Compound  Symmetry  System  Theory  Remark  Result
Hg2Zn3S2Te3  R3m  +3% uniaxial strain along [1-100]  Stillinger-Weber (force field)  -  cell volume per atom 27.0 Å³ per atom
Zr₂TaTe₆  C2/m  -  TPSS  doubtful: it includes the strain energy of another functional's geometry  enthalpy of formation -0.70 eV atom⁻¹
NdRu₂AsP  I4mm  -  r2SCAN meta-GGA  -  density of states within about 0.2 eV of the Fermi energy 0.774 states/eV per atom; spin polarization around the Fermi energy 40.04 %; largest atomic spin magnetic moment 2.890 μ_B
Rb3AgH4  Imm2  -  TPSS  doubtful  direction-averaged hole mass m_h (harmonic mean) 1.262 m₀
AlSI  P21/m  -  r2SCAN+D3(BJ)  -  cell volume per atom 30.3 Å³ per atom
Sr₂Au₂Bi  P4/mbm  -  mBEEF  -  density of states within about 0.2 eV of the Fermi energy 0.479 states/eV per atom
GeSb  Pmna  on the lattice of SnSb  HSE06 hybrid DFT  doubtful  density of states within about 0.4 eV of the Fermi energy 0.447 states/eV per atom
Zr₂Co₂Li  Immm  -1% uniaxial strain along [010]  PET-OMat-S (machine-learned potential)  -  strain energy 0.492 meV per atom; uniaxial tensile stress (negative in compression) -1.029 GPa